Calculated properties

Task: estimate the r2SCAN+D3(BJ) result for BaRaCaSeO6 [F-43m, No. 216] (on the lattice of BaRaCaTeO6).
Answer: total (electronic + ionic) dielectric constant 19.9

Q: What does PBEsol give for Ga2AlBAs4 [R3m, No. 160] (remark: without LO-TO splitting)?
A: The highest-frequency Γ mode without LO–TO splitting is 624 1/cm.

Task: estimate the M06-SX result for Mg4HgS2Se3 [R3m, No. 160] (+3.6% shear strain between [11-20] and [0001]).
Answer: computed energy band gap 1.89 eV

Task: estimate the B1WC result for ScAlPAs [R3m, No. 160] (+1% biaxial strain in the (11-20) plane, other dimensions held).
Answer: computed energy band gap 1.66 eV

Task: estimate the LDA result for InAlN2 [R-3m] (+3.6% biaxial strain in the (0001) plane).
Answer: computed lowest direct band-gap energy E_dir 1.834 eV
As measured, Al0.5In0.5N (alloy, wurtzite, P63mc) has an optical gap of 2.56 eV (film, sputtered on sapphire, degenerate n-type 10^20-10^21 cm-3, Burstein-Moss shifted).

Task: estimate the PET-OMAD-S (machine-learned potential) result for Cu2InAlS4 [I-42m, No. 121].
Answer: elastic constant C44 38.45 GPa, Poisson's ratio (Voigt–Reuss–Hill average) 0.346, longitudinal sound speed in the polycrystalline material 5.233 km/s, transverse sound velocity vt of the polycrystalline aggregate 2.538 km/s and Debye temperature from elastic constants 316.5 K

Q: What does HSE06 give for VCo3Al2 [P4/mmm, No. 123] (remark: doubtful: the cell isn't fully relaxed)?
A: The net magnetization is 0.45 μ_B/atom.

Task: estimate the PBEsol result for AgAuSn [R-3m, No. 166].
Answer: transverse sound velocity vt of the polycrystalline aggregate 1.300 km/s and Debye temperature from elastic constants 158.6 K

Task: estimate the PBEsol result for LaLu2Zn [P4mm].
Answer: lowest zone-center optical phonon frequency (negative if imaginary) 72.51 1/cm, basal-plane resistivity due to electron-phonon scattering at 300 K 47.44 micro-ohm cm, c-axis electron-phonon resistivity at 300 K 102.2 micro-ohm cm, electron-phonon coupling strength λ 0.511 and mean free path le of conduction electrons at 300 K 2.982 nm

Q: What does r2SCAN+rVV10 give for GaGeTe (gallium germanium telluride) [C2/m, No. 12]?
A: The volume is 27.7 Å3/atom.

Task: estimate the mBEEF result for LaPtP [P-6m2, No. 187].
Answer: computed energy band gap 0.00 eV

Task: estimate the LDA result for TaHfMo2P4 [Pmm2, No. 25].
Answer: volume 15.0 Å3/atom